compound; system; method; remark; quadrupole coupling C_Q of ¹⁷O [MHz]; field-gradient asymmetry η
amorphous InGaZnO4 (cooled at 3 K/ps); O atom (bonded to 2 In and 2 Zn at 1.97 to 2.17 Å), defect-free, quenched sample 7; r²SCAN; "such values missed their lab check; a learned potential made the glass"; 1.85; 0.58